the reaction RuCl2* → RuCl* + Cl* on Ru/Si-terminated CsCl-type RuSi(110) precovered with 14.4 Si per nm² (surface cell area 0.97 nm²) was studied in harmonic transition-state theory on rev-vdW-DF2 (remark: this method missed its lab check on clean surfaces' barriers; the surface itself rearranges; an adsorbed state may be short-lived; the saddle has no imaginary mode on a rigid slab; a lower path, on which other bonds change too, may exist), where its log10 of the forward rate constant in s⁻¹ (200 °C) equals 7.5, its log10 of the forward rate constant in s⁻¹ (300 °C) equals 8.4 and its log10 of the forward rate constant in s⁻¹ (400 °C) equals 9.0. Within harmonic transition-state theory on RPBE//rev-vdW-DF2, the reaction Cu(hfac)(cod)* → Cu(cyclo[CH2CH2CHCHCH2CHCHCH])(hfac)* + H* on Al/Cu-terminated θ-CuAl2(101) (cod: 1,5-cyclooctadiene, hfac: hexafluoroacetylacetonate) (remark: it probably has a faster way to split; further bonds break past the saddle) is found to have a log10 of the forward rate constant in s⁻¹ (200 °C) of -0.8, a log10 of the forward rate constant in s⁻¹ (300 °C) of 1.6, a log10 of the forward rate constant in s⁻¹ (400 °C) of 3.3 and a log10 of the reaction probability per collision from the gas (300 °C) of -15.5. the step in which adsorbed CH3NC(CH3)O and adsorbed O react to give adsorbed CH3C(O)NCH2 and adsorbed OH on Ni(111) was studied in harmonic transition-state theory on optB88-vdW//rev-vdW-DF2 (remark: the same calculation in rev-vdW-DF2 missed its lab check on barriers; the program warned about an electronic state), where its log10 of the forward rate constant in s⁻¹ (200 °C, per site at unit coverages) equals -1.6, its log10 of the forward rate constant in s⁻¹ (300 °C, per site at unit coverages) equals 0.8, its log10 of the forward rate constant in s⁻¹ (400 °C, per site at unit coverages) equals 2.5 and its log10 of the backward rate constant in s⁻¹ (300 °C, per site at unit coverages) equals 3.2. Within harmonic transition-state theory on r2SCAN+rVV10//rev-vdW-DF2, the reaction Si2Cl6* → 2 SiCl3* on Si-terminated PtSi(011) (axes b < a < c) precovered with 3.8 CH3 per nm² (1.58 nm² cell) (remark: the same calculation in rev-vdW-DF2 missed its lab check on clean surfaces' barriers; the path may rise further; only an estimate, as no saddle converged; may be too fast, as any rise to the separated fragments isn't counted; further bonds break past the saddle) is found to have a log10 of the forward rate constant in s⁻¹ (200 °C) of 6.6, a log10 of the forward rate constant in s⁻¹ (300 °C) of 7.5, a log10 of the forward rate constant in s⁻¹ (400 °C) of 8.1 and a log10 of the reaction probability per collision from the gas (300 °C, if the layer doesn't block it) of -4.2.